Computed values

HSE predicts that the Mn-F pair (Mn$_\text{Ga}$–F$_\text{i}$) in wurtzite GaN (charge -1, spin 2, about Cs symmetry, nucleus: Ga with 4 N at 1.94 to 1.96 Å, 3.2 Å from the atom with the most spin) has a quadrupole coupling eQVzz/h of ⁶⁹Ga of -4.06 MHz, a field-gradient asymmetry η of 0.64, a net spin on the atom (in its Voronoi cell) of 0.007 electrons, a net s spin on the atom (in its PAW sphere) of 0.004 electrons and a net p spin on the atom (in its PAW sphere) of 0.005 electrons.
r2SCAN on HSE06 geometries predicts that substitutional Au on the Ga site (Au$_\text{Ga}$) in monoclinic Ga$_2$O$_3$ (charge -1, spin 1/2, on the Ga site with 6 O at a mean 2.00 Å, about C1 symmetry, nucleus: Ga with 4 O at 1.80 to 1.86 Å, 3.37 Å from the atom with the most spin) has a quadrupole coupling eQVzz/h of ⁶⁹Ga of 20.1 MHz and a net spin on the atom (in its Voronoi cell) of 0.004 electrons.